When the (110) face of manganese tin telluride (MnSn4Te5) (space group I4) (film thickness 13.8 Å) is calculated with HSE12s (remark: not the ground state), the maximum atom-resolved spin moment is 4.712 μB.
When a freestanding sheet of lithium rhenium bromide (Li2ReBr6) (space group P-31m) (2L) is calculated with rVV10 (remark: not the ground state), the maximum atom-resolved spin moment is 2.124 μB.
When neutral interstitial H (H_i) in ordered Ba0.5Sr0.5SeO3 (space group R-3) (30-atom simulation cell) is calculated with r2SCAN (remark: doubtful: differences from other cells or methods may come from unequal k-meshes, smearings or other settings), the maximum atom-resolved spin moment is 0.162 μB.
When the (11-20) surface of RbMgCrF6 (space group P312) (5.2 Å film) is calculated with PBEsol, the maximum atom-resolved spin moment is 2.384 μB.